Simulation summary

formula, space group, method, remark, ionic contribution to the Pockels coefficient r41 [pm/V], ionic contribution to the Pockels coefficient r63 [pm/V]
SiSe2, I-42d, r²SCAN and r²SCAN+rVV10, signs depend on the cell's orientation, -0.89, -0.43